Calculated properties

Crystal & Case & Functional & Remark & Result \\
\hline
2H-molybdenum disulphide & Li on the Mo site & DD-RSH-CAM & a lower state may be missing & trap depth Ec − Et (−/2−) 0.50 eV \\
H interstitial in amorphous Sn-Zn-O (Sn:Zn = 2:1) & mean over sites & DFT-r2SCAN & a learned potential made the glass; not checked against measurements; the RPA puts such levels lower in energy; some of its traps are shallow in r2SCAN, and may ionise in a larger cell & trap depth Ec − Et (+/−) -0.87 eV; (+1/-1) charge transition level below the conduction band minimum, after any downhill hop in each charge state -0.92 eV \\